DFT results

triclinic C3H4ON2S in P-1, no. 2
functional: r2SCAN+rVV10
average Bader volume per C atom: 6.7 Å³
average Bader volume per H atom: 4.1 Å³
average Bader volume per O atom: 16.4 Å³
average Bader volume per N atom: 13.0 Å³
average Bader volume per S atom: 29.7 Å³

tetragonal SnAu2Ca3 in P4/mmm, no. 123
functional: r2SCAN
average Bader volume per Ca atom: 14.2 Å³
average Bader volume per Au atom: 33.8 Å³
average Bader volume per Sn atom: 39.5 Å³

Mo2Pd3 in I4/mmm
functional: r2SCAN
average Bader volume per Mo atom: 13.9 Å³
average Bader volume per Pd atom: 15.6 Å³

monoclinic Al2Au5 in C2/c, no. 15
functional: r2SCAN
average Bader volume per Au atom: 21.6 Å³
average Bader volume per Al atom: 6.3 Å³